SiH2Br adsorbed on Si-terminated NbSi2(10-12) | optB88-vdW//rev-vdW-DF2 (remark: the same calculation in rev-vdW-DF2 missed its lab check; some starts fell apart, so it may be short-lived) | energy of formation from SiH<sub>4</sub>(g), HBr(g) and H<sub>2</sub>(g) -1.65 eV
β-Si<sub>3</sub>N<sub>4</sub>, Fe<sub>i</sub>, charge +1, spin 3/2, about S6 symmetry, nucleus: N with 3 Si at 1.75 to 1.76 Å, 2.44 Å from the atom with the most spin, mean of 6 alike | DD-PBE0 on HSE06 geometries | isotropic part of the nitrogen-14 hyperfine tensor 2.40 MHz | ¹⁴N dipolar HFCC A<sub>dip</sub> (A∥ = A<sub>iso</sub> + 2A_dip) 0.62 MHz | ¹⁴N nuclear quadrupole coupling constant -1.58 MHz | Voronoi atomic spin population ρ 0.016 electrons
supported Pd_3 cluster on bare WC(0001), W-terminated, best structure from the search, no reaction with the substrate | RPBE (remark: the same calculation in r2SCAN+rVV10 missed its lab check) | per-atom dissociation energy of the supported cluster into isolated adatoms 0.01 eV | energy required to detach a single atom from the cluster onto the bare surface as an isolated adatom 0.04 eV | E<sub>b</sub>/n relative to isolated gas-phase atoms (positive = bound) 3.80 eV
monoclinic InGaZnO<sub>4</sub> (space group P2/m), nearest-neighbor Al<sub>Ga</sub>–H<sub>i</sub> pair, Ga and Zn ordered in rows, charge +1, C1 but nearly Cs symmetry, local vibrational mode: the 2nd highest of 4, a bend or wag of H across its bond to O | PBEsol at r2SCAN's lattice | vibrational frequency in the harmonic approximation 819 cm⁻¹
iPrOH adsorbed on hydroxylated monoclinic HfO2(-111), with 2.3 terminal OH and 2.3 bridging OH per nm², coverage 0.76 × 10¹⁴ cm⁻², molecular state | r2SCAN+rVV10 | Bader charge on the adsorbate (net, positive for electron loss) 0.02 e | vacuum level shift upon adsorption -0.45 eV
amorphous indium gallium zinc oxide with an atomic ratio of In:Ga:Zn = 2:1:1, O atom (of a hydroxyl; neighbours Ga at 1.87 Å (which has 4 O), Ga at 1.94 Å (6 O); H at 1.007 Å; 1.01 Å from the defect) at interstitial H (charge +1; as a hydroxyl; nearest metals Ga at 2.3 Å, In at 2.4 Å, Ga at 2.5 Å, Ga at 2.8 Å and In at 3.0 Å), 1 eV broadening applied, energy calibrant: measured ZnO peak | r2SCAN with a full core hole (remark: not checked against measurements; a learned potential made the glass) | O K-edge absorption intensity at the top of peak 1 of 2 (as a cross section) 1.16 Mb | O K-edge XANES peak height (absolute cross section, 2nd of 2 peaks) 1.33 Mb
F atom adsorbed on Mo(321) at a F precoverage of 10.8 nm⁻², periodic surface cell of 1.11 square nanometres | optB88-vdW//rev-vdW-DF2 (remark: the same calculation in rev-vdW-DF2 missed its lab check on clean surfaces) | ΔE<sub>ads</sub> (negative for stable adsorption) -4.56 eV | adsorption energy relative to that on the clean surface (positive = destabilized) 1.23 eV
the gas-phase dissociation SnCl3(NMe2) → SnCl3 + NMe2 | ωB97M-V//ωB97X-D3(BJ) (remark: not checked against measurements) | energy required to break the bond at T = 0 K 2.47 eV
bare (111)-oriented rhodium surface, surface Rh atom (bonded to 9 Rh, and to As of the adsorbate; 0.1 Å above the adsorbate-free surface's top heavy atom) beside intact adsorbed AsH3, adsorbed at an areal density of 1.01/nm² | PBEsol ΔSCF on r2SCAN+rVV10 geometries (remark: its lab check passed, but had no case like this; at best metastable, as a reacted form is lower) | Rh 3d5/2 binding energy (referenced to the Fermi level, calibrated to one measured line) 307.13 eV | Rh 3d5/2 CLS relative to the substrate component -0.08 eV
O<sub>3</sub> on 1L h-BN, free-standing, coverage 0.74 × 10¹⁴ cm⁻², molecular state | r2SCAN+rVV10 (remark: not checked against measurements) | binding energy to the surface (negative if bound) -0.26 eV
gaseous NF2, name: nitrogen difluoride | ωB97X-D3(BJ) | zero-point energy correction 0.171 eV
bare Si(100), with buckled dimers (p(2×2)), etch step CHF3(g) → CHF2 (on 1 Si) + F (on 1 Si) (CHF3 breaking its C-F bond), 1.18 nm² cell | rev-vdW-DF2//r2SCAN+rVV10 (remark: not checked against measurements) | forward activation barrier starting from the adsorbed reactant 0.54 eV | apparent activation barrier relative to the separated reactants 0.32 eV | backward reaction barrier 2.81 eV | effective barrier, defined as the largest rise from any state to a later state 0.54 eV
three-coordinated Si defect (2 × Si, 1 × O neighbors) near the interface of Si(001) with SiO<sub>2</sub>, 1.2 Å into the Si from interface 1, total charge 0, reaction: Si• + H2 → Si-H + H | DFT-r2SCAN (remark: one path at one site in one model; the released atom ends up bonded, not free; only H's modes are counted; the same calculation in HSE06 missed its lab check) | vibrational zero-point term in the forward activation barrier for ¹H -0.147 eV | zero-point energy of the transition state minus that of the reactant state, with deuterium -0.104 eV | ΔZPE of the reverse barrier with hydrogen -0.200 eV | ΔZPE of the reverse barrier with deuterium -0.141 eV | zero-point energy contribution to ΔE of reaction, with hydrogen 0.053 eV | zero-point energy contribution to ΔE of reaction, with deuterium 0.038 eV
a-InZnO (In:Zn = 1:2), O atom (bonded to 1 In and 3 Zn at 1.95 to 2.13 Å), pristine, quenched model 1 | r2SCAN with semicore states (remark: such values missed their lab check; a learned potential made the glass) | ¹⁷O quadrupole coupling C_Q (eQV_zz/h) 2.08 MHz
clean TiN(100), reaction [C4H12NSi]* + Hf(NMe2)4 → NMe2* + [C4H12NSi]Hf(NMe2)3* (Hf(NMe2)4 = tetrakis(dimethylamido)hafnium) at a full inhibitor layer of bis(dimethylamino)dimethylsilane (bound by SiMe2(NMe2)2 → SiC4H12N* + C2H6N*; 1.1 per nm²), less one molecule per cell,, A = 1.78 nm², P = 10 Pa | transition-state theory on optB88-vdW//r2SCAN+rVV10 (remark: not checked against measurements; from a constrained structure, not a true saddle; its electronic state is in doubt; the final products' energy is unknown; with estimated vibrations) | log10(r<sub>net</sub> / s⁻¹) per site at 150 °C, competing reactions neglected -46.7 | log10(r<sub>net</sub> / s⁻¹) per site at 250 °C, competing reactions neglected -35.2 | log10(r<sub>net</sub> / s⁻¹) per site at 350 °C, competing reactions neglected -27.5
gas-phase reaction GeMe3(nPr) → GeHMe3 + propene | ωB97M(2)//PBE0-D3(BJ) (remark: not checked against measurements) | enthalpy of activation, ΔH‡, at T = 298 K for one step 381.6 kJ/mol
ceria (CeO<sub>2</sub>) (space group Fm-3m), Ti<sub>i</sub> | DFT-r2SCAN | Q<sub>Bader</sub>(Ti), q = +4 2.19 e | Q<sub>Bader</sub>(Ti), q = +2 1.78 e
aqueous equilibrium [Fe(CN)4(H2O)2]²⁻ + CN⁻ ⇌ [Fe(CN)5(H2O)]³⁻ + H2O, ligand, in any protonation state: cyanide | PBE0-D3(BJ)/SMD//B3LYP-D4 with no outer waters (remark: the same calculation in ωB97M-V/SMD missed its lab check; the method's mean absolute error on like measurements is 8.8 log units; a species may have a lower form) | binding constant expressed as log10 K at 25 °C 11.8
tetragonal GeO<sub>2</sub>, nearest-neighbor V<sub>Ge</sub>–H<sub>i</sub> pair, charge -2, spin 1/2, about Cs symmetry, nucleus: Ge with 6 O at 1.77 to 1.96 Å, 4.34 Å from the atom with the most spin | DFT-HSE06 (remark: the isotropic part lacks core polarization) | ⁷³Ge principal hyperfine coupling constant of smallest magnitude 1.12 MHz | germanium-73 hyperfine tensor eigenvalue with the middle absolute value 1.13 MHz | largest-magnitude principal value of the ⁷³Ge hyperfine tensor 1.15 MHz
orthorhombic TiSi (space group Pnma), substitutional F (F_Si) in the off-centre configuration | r2SCAN + defect scattering theory (remark: not checked against measurements; only the initial slope, as a whole at.% may add far less) | orientationally averaged specific residual resistivity (dilute limit) 91.3 μΩ cm per at.% | a-axis residual resistivity per atomic percent in the dilute limit 101 μΩ cm per at.% | dρ_0,b/dc (c → 0) 91.0 μΩ cm per at.% | dilute-limit defect resistivity per at.% for current along c 82.1 μΩ cm per at.%
C6* ring-to-chain transformation on the (111) surface of iridium, chain-C6: a chain of bare carbon atoms, ring-C6: a ring of bare carbon atoms | optB88-vdW//rev-vdW-DF2 (remark: not checked against measurements) | reaction energy with each species adsorbed separately -0.12 eV
aqueous cleavage of the Ge-Ge bond of GeH3-GeH3 (a cluster model of germanium) by F⁻, direct mechanism with no adduct intermediate, 3 additional explicit waters, etchant concentration 1 mol/L | LC-ωPBE-D3(BJ)/SMD//B3LYP-D4 (remark: this method missed its lab check) | ΔG(separated reactants → reactant complex) at 25 °C 31.8 kJ/mol | Gibbs energy of the first intermediate relative to the separated reactants (with the bond broken and a new group on the center, 25 °C) 156.2 kJ/mol | Gibbs free energy of the second intermediate (bond cleaved, new group on the central atom) relative to the separated reactants at 25 °C 155.2 kJ/mol | free energy of the H-transfer transition state TS3 relative to the isolated reactants at 25 °C 165.5 kJ/mol | free energy of the product complex with respect to the isolated reactants at 25 °C 61.0 kJ/mol
wurtzite GaN (space group P63mc), interstitial O, charge -1, spin 1/2, about Cs symmetry, nucleus: O with 3 Ga at 1.80 to 2.11 Å, part of the defect, 2.1 Å from the atom with the most spin | DFT-HSE06 (remark: this charge is never the stable one; the sign means little, as η is near 1) | eQV_zz/h at the ¹⁷O nucleus 2.62 MHz | EFG asymmetry parameter η 0.90
gaseous NEt2, name: diethylaminyl radical | ωB97X-D3(BJ) | length of the shortest C-H bond 1.101 Å | maximum bond length d<sub>max</sub>(C–H) 1.111 Å | bond length d_C–C 1.523 Å | carbon–nitrogen bond length 1.440 Å